Simulation summary

Q: What does DFT (PBEsol) give for Ti3Mo3Co7 [R3m] (+1.5% biaxial strain in the (11-20) plane, other dimensions held)?
A: The density of states within about 0.4 eV of the Fermi level is 1.260 states/eV per atom and the mean in-plane stress, positive in tension is 8.028 GPa.

Q: What does rev-vdW-DF2 give for SbBN$_2$ [P-3m1, No. 164]?
A: The volume is 14.1 Å³/atom.

Task: estimate the DFT (PBEsol) result for a nanosheet of Ga$_2$SeS (remark: doubtful).
Answer: electron affinity 3.73 eV

Task: estimate the MACE-MPA-0 (machine-learned potential) result for AlInGa2O6 [P-3m1, no. 164] (+1.5% biaxial strain in the (10-10) plane, other dimensions held).
Answer: energy relative to the unstrained cell 5.618 meV/atom and mean in-plane stress, positive in tension 5.227 GPa

Task: estimate the MACE-MPA-0 (machine-learned potential) result for tin germanide (SnGe) [P6$_3$mc, No. 186].
Answer: bulk modulus 53 GPa

Q: What does DFT (r2SCAN) give for tin lead silicide (Sn$_3$Pb$_3$Si$_2$) [Pmm2, No. 25]?
A: The volume is 33.4 Å³/atom.

Task: estimate the DFT (PBE) result for Co2CS [Pmn21].
Answer: lattice constant a 2.764 Å, lattice constant b 6.175 Å, lattice constant c 5.213 Å, density 6.045 g/cm³, mean distance to the nearest neighbour 1.969 Å and shortest distance from C to its first shell of neighbours 1.834 Å

Q: What does DFT (PBE) give for MgZn$_4$S$_3$Se$_2$ [R3m, No. 160] (uniaxial strain ∥ [1-100]: -1.2%)?
A: The volume is 22.0 Å³/atom.

Q: What does DFT (LDA) give for SnSiO$_4$ [I-4m2, No. 119]?
A: The volume is 11.0 Å³/atom.

Task: estimate the WC result for intermetallic Ti$_4$PdPt$_3$Sn$_4$ [P-43m, No. 215].
Answer: calculated smallest direct gap 0.754 eV

Task: estimate the MACE-MPA-0 (machine-learned potential) result for Ba2ZrSnO6 [P4/mmm].
Answer: elastic constant C44 77.29 GPa, Poisson's ratio (Hill average) 0.255, longitudinal speed of sound in a polycrystal 6.251 km/s, transverse speed of sound in a polycrystal 3.583 km/s and elastic Debye temperature 480.0 K

Task: estimate the DFT (PBE) result for aluminum zirconium tantalum carbide (AlZrTaC$_3$) [C2/c, No. 15].
Answer: density 8.106 g/cm³, mean distance to the nearest neighbour 2.211 Å, lattice constant a 5.453 Å, lattice constant b 9.665 Å, lattice constant c 5.513 Å and β of the conventional cell 109.0 °